[rev-vdW-DF2] clean GaN(10-10) surface, ordered monolayer of the thiol C12H26S (R-SH → RS* + H*, R = dodecyl, H* on a surface anion), molecular coverage 3.04 nm⁻², 1 per periodic cell (remark: this kind of calculation missed its lab check; such tilts were far too large): chain tilt with respect to the substrate normal = 58 deg
[rev-vdW-DF2] clean TiN(100) surface, ordered monolayer of the phosphonic acid C4H11O3P (R-PO(OH)2 → RPO3* + H2, R = butyl), molecular coverage 3.74 nm⁻², 1 per periodic cell (remark: this kind of calculation missed its lab check; such tilts were far too large): chain tilt with respect to the substrate normal = 47 deg